According to DFT (LDA), orthorhombic Cl2HNaZn (space group Pmmm) (at 20 GPa) has a mean electron mass of 0.64 m_e.
At the AM05 level, monoclinic GeMg2O6Sn (space group Cc) shows a mean electron mass of 0.36 m_e.